| Formula | Symmetry | Case | Functional | Result |
|---|---|---|---|---|
| VWSe3Te | C2/m | - | r²SCAN+rVV10 | D(E) averaged from about 0.4 eV below to about 0.4 eV above EF 0.415 states/eV per atom |
| TaMo6Cr | C2/m | C2/m order | r2SCAN | D(E) averaged from about 0.4 eV below to about 0.4 eV above EF 0.528 states/eV per atom; configurational energy (Cmmm ordering taken as zero) -10.66 meV atom⁻¹ |
| HfZrN2 | C2/m | -0.5% biaxial strain parallel to (001) | PBEsol | D(E) averaged from about 0.4 eV below to about 0.4 eV above EF 0.309 states/eV per atom; strain energy 0.990 meV atom⁻¹; avg. in-plane stress (+ = tension) -2.564 GPa |
| In3NAsSb | Cm | Cm-type order, 33% pairs of dissimilar atoms | HSE06 | D(E) averaged from about 0.4 eV below to about 0.4 eV above EF 0.137 states/eV per atom |
| Ni12SnSi3 | P4/mmm | - | LDA | D(E) averaged from about 0.4 eV below to about 0.4 eV above EF 0.657 states/eV per atom |
| BaLuP2O8 | P-3m1 | -2% biaxial strain parallel to (0001) | r²SCAN+D4 | D(E) averaged from about 0.4 eV below to about 0.4 eV above EF 0.748 states/eV per atom; strain energy 6.075 meV atom⁻¹; avg. in-plane stress (+ = tension) -3.250 GPa |
| AgSb2Br12 | P-1 | - | r²SCAN+D3(BJ) | D(E) averaged from about 0.4 eV below to about 0.4 eV above EF 0.421 states/eV per atom; polycrystalline shear modulus in the Voigt-Reuss-Hill approximation 7.93 GPa; Hill-averaged Young's modulus 20.25 GPa; ν (Hill average) 0.276 |
| Ti2NbNi3Cu3Al3 | Imm2 | external pressure of 15 GPa | r2SCAN | D(E) averaged from about 0.4 eV below to about 0.4 eV above EF 0.319 states/eV per atom |